Computed values

Fe2Cs3Br9 [P63/mmc], T/K = 300 by r²SCAN+U+rVV10 -> κ_lat (a axis) 0.46 W/mK, b-axis lattice thermal conductivity 0.46 W/mK, LTC along the c-axis 0.43 W/mK